Calculated properties

We ran PBEsol+DMFT on Ba$_2$MnO$_5$SSr (space group #107) and found that its max. long-lived d moment (PM state) is 2.493 Bohr magnetons and its largest instantaneous d-electron local moment is 2.848 Bohr magnetons.

We ran PBEsol+DMFT on Mg substituting for Zn in ilmenite-type ZnTiO3 (space group R-3) (1 in 8) and found that its max. long-lived d moment (PM state) is 0.032 Bohr magnetons and its largest instantaneous d-electron local moment is 1.175 Bohr magnetons.

When γ′-Ni3Al (space group Pm-3m) is calculated with PBEsol+DMFT, the max. long-lived d moment (PM state) is 0.146 Bohr magnetons and the largest instantaneous d-electron local moment is 0.998 Bohr magnetons.

When a neutral iridium-on-molybdenum antisite defect in CoIr$_2$Mo (space group #139) (32 atoms/cell) is calculated with PBEsol+DMFT, the max. long-lived d moment (PM state) is 0.624 Bohr magnetons and the largest instantaneous d-electron local moment is 1.754 Bohr magnetons.

When AlBa$_2$O$_6$Ru (space group #225) is calculated with PBEsol+DMFT (remark: not the ground state), the max. long-lived d moment (PM state) is 2.300 Bohr magnetons and the largest instantaneous d-electron local moment is 2.625 Bohr magnetons.

When a neutral vacant scandium site (18-fold site) in Co$_{12}$P$_7$Sc$_2$ (space group #174) (42 atoms/cell) is calculated with PBEsol+DMFT, the max. long-lived d moment (PM state) is 0.282 Bohr magnetons and the largest instantaneous d-electron local moment is 1.423 Bohr magnetons.

We ran PBEsol+DMFT on the (110) surface of Co4Ni (space group I4/m) (7.7 Å film) and found that its max. long-lived d moment (PM state) is 1.596 Bohr magnetons, its largest instantaneous d-electron local moment is 1.865 Bohr magnetons and its quasiparticle mass enhancement is 3.730.

We ran PBEsol+DMFT on a Nb$_3$Pd(010) slab (space group #65) (4.4 Å thick film) and found that its max. long-lived d moment (PM state) is 0.161 Bohr magnetons, its largest instantaneous d-electron local moment is 1.773 Bohr magnetons and its quasiparticle mass enhancement is 1.143.

When a neutral vacant gallium site (7-fold site) in BaCoGa$_4$ (space group #51) (24 atoms/cell) is calculated with PBEsol+DMFT, the max. long-lived d moment (PM state) is 0.159 Bohr magnetons and the largest instantaneous d-electron local moment is 1.381 Bohr magnetons.

We ran PBEsol+DMFT on a FePt$_2$Ti(100) slab (space group #139) (5.8 Å thick film) and found that its max. long-lived d moment (PM state) is 2.718 Bohr magnetons and its largest instantaneous d-electron local moment is 2.858 Bohr magnetons.

When Mn$_2$SbTi (space group #225) is calculated with PBEsol+DMFT, the max. long-lived d moment (PM state) is 0.496 Bohr magnetons, the largest instantaneous d-electron local moment is 1.959 Bohr magnetons and the quasiparticle mass enhancement is 1.579.

When the (100) surface of RhCo2Pt (space group I-4m2) (3.7 Å film) is calculated with PBEsol+DMFT, the max. long-lived d moment (PM state) is 1.824 Bohr magnetons and the largest instantaneous d-electron local moment is 1.983 Bohr magnetons.